PBE0-D3(BJ)//ωB97X-D3(BJ) run on the gas-phase dissociative ionization e⁻ + AlMe2(OPh) → AlMe(OPh)⁺ (rearranged) + CH3 + 2 e⁻ (remark: not checked against measurements) finished: E_th (thermochemical, 0 K) = 9.74 eV
ωB97M-V//ωB97X-D3(BJ) run on gas-phase dissociative electron attachment e⁻ + InMe(OH)2 → InMe(OH) + OH⁻ (remark: not checked against measurements) finished: E_th (thermochemical, 0 K) = 2.04 eV
B2GP-PLYP-D3(BJ)//ωB97X-D3(BJ) run on electron-induced fragmentation of gas-phase SCl into Cl⁺, a neutral sulfur atom and 2 outgoing electrons (remark: not checked against measurements) finished: E_th (thermochemical, 0 K) = 15.68 eV
CCSD(T)//ωB97X-D3(BJ) run on dissociative electron attachment to gas-phase InCl2(NSi2H6) yielding Cl⁻ and InCl(NSi2H6) (remark: not checked against measurements) finished: E_th (thermochemical, 0 K) = 0.27 eV
ωB97M-V//ωB97X-D3(BJ) run on gas-phase dissociative electron attachment e⁻ + AlMe2(NH3) → AlMe(NH3) + CH3⁻ (remark: not checked against measurements) finished: E_th (thermochemical, 0 K) = 2.12 eV
B2GP-PLYP-D3(BJ)//ωB97X-D3(BJ) run on gas-phase dissociative ionization e⁻ + GeF4(SMe2) → GeF3(SMe2)⁺ + F + 2 e⁻ (remark: not checked against measurements) finished: E_th (thermochemical, 0 K) = 11.76 eV
ωB97M-V//ωB97X-D3(BJ) run on AsHF + F⁺ + 2e⁻ channel in the electron ionization of gas-phase AsHF2 (remark: not checked against measurements) finished: E_th (thermochemical, 0 K) = 22.04 eV
ωB97M-V//ωB97X-D3(BJ) run on gas-phase dissociative ionization e⁻ + Zr(CH2Ph)Cl3 → Zr(CH2Ph)Cl2 + Cl⁺ + 2 e⁻ (remark: not checked against measurements) finished: E_th (thermochemical, 0 K) = 17.75 eV
CCSD(T)//ωB97X-D3(BJ) run on gas-phase dissociative electron attachment e⁻ + SnH2(NHMe2) → SnH(NHMe2) + H⁻ (remark: not checked against measurements) finished: E_th (thermochemical, 0 K) = 2.07 eV
PBE0-D3(BJ)//ωB97X-D3(BJ) run on gas-phase ion-pair formation e⁻ + SiH(OMe)3 → SiH(OMe)2⁺ + OCH3⁻ + e⁻ (remark: not checked against measurements) finished: E_th (thermochemical, 0 K) = 9.97 eV
ωB97M-V//ωB97X-D3(BJ) run on gas-phase dissociative ionization e⁻ + Sb(NMe2) → Sb + NMe2⁺ + 2 e⁻ (remark: not checked against measurements; a ground state's spin is unsure; the ion is taken intact, though it has a lower isomer) finished: E_th (thermochemical, 0 K) = 10.70 eV
B2GP-PLYP-D3(BJ)//ωB97X-D3(BJ) run on the gas-phase ion-pair formation e⁻ + FeI2(CO) → FeI(CO)⁺ + I⁻ + e⁻ (remark: not checked against measurements) finished: E_th (thermochemical, 0 K) = 7.38 eV
B2GP-PLYP-D3(BJ)//ωB97X-D3(BJ) run on electron-attachment-induced fragmentation of vapor-phase PH2(OH) into PH(OH)⁻ and neutral H (remark: not checked against measurements) finished: E_th (thermochemical, 0 K) = 2.53 eV
ωB97M-V//ωB97X-D3(BJ) run on gas-phase electron-impact dissociative ionization CHF2OCH3 + e⁻ → CHF2O⁺ (rearranged) + CH3 + 2e⁻, parent molecule: difluoromethyl methyl ether finished: E_th (thermochemical, 0 K) = 11.19 eV
CCSD(T)//ωB97X-D3(BJ) run on the gas-phase dissociative electron attachment e⁻ + CHI → CH + I⁻ (remark: not checked against measurements; a ground state's spin is unsure; spin-contaminated) finished: E_th (thermochemical, 0 K) = -0.31 eV
r²SCAN-D4//ωB97X-D3(BJ) run on gas-phase dissociative electron attachment e⁻ + IrCp → Ir⁻ + Cp (remark: not checked against measurements) finished: E_th (thermochemical, 0 K) = 1.45 eV
ωB97M-V//ωB97X-D3(BJ) run on gas-phase dissociative ionization e⁻ + ZrCpH2 → ZrCpH + H⁺ + 2 e⁻ (remark: not checked against measurements) finished: E_th (thermochemical, 0 K) = 16.49 eV
CCSD(T)//ωB97X-D3(BJ) run on electron-impact ion-pair formation from gas-phase NbCl4 giving NbCl3⁺ and Cl⁻ (remark: not checked against measurements) finished: E_th (thermochemical, 0 K) = 8.55 eV
r²SCAN-D4//ωB97X-D3(BJ) run on electron-attachment-induced fragmentation of vapor-phase LaCl3 into LaCl2⁻ and neutral Cl (remark: not checked against measurements) finished: E_th (thermochemical, 0 K) = 4.07 eV
PBE0-D3(BJ)//ωB97X-D3(BJ) run on gas-phase dissociative electron attachment e⁻ + HfCl3(NHtBu) → HfCl2(NHtBu)⁻ + Cl (remark: not checked against measurements) finished: E_th (thermochemical, 0 K) = 4.50 eV
ωB97M-V//ωB97X-D3(BJ) run on the gas-phase dissociative ionization e⁻ + VO(OMe)2 → VO(OMe) + OCH3⁺ (rearranged) + 2 e⁻ (remark: not checked against measurements; unsure, as CCSD(T) disagrees) finished: E_th (thermochemical, 0 K) = 11.27 eV
ωB97M-V//ωB97X-D3(BJ) run on the gas-phase dissociative electron attachment e⁻ + InMe(OMe) → InMe⁻ + OCH3 (remark: not checked against measurements) finished: E_th (thermochemical, 0 K) = 1.69 eV
r²SCAN-D4//ωB97X-D3(BJ) run on the gas-phase ion-pair formation e⁻ + GeH3(NH2) → GeH2(NH2)⁺ + H⁻ + e⁻ (remark: not checked against measurements) finished: E_th (thermochemical, 0 K) = 9.57 eV
ωB97M-V//ωB97X-D3(BJ) run on the gas-phase dissociative ionization e⁻ + GeH(OMe)3 → Ge(OMe)3⁺ + H + 2 e⁻ (remark: not checked against measurements) finished: E_th (thermochemical, 0 K) = 10.54 eV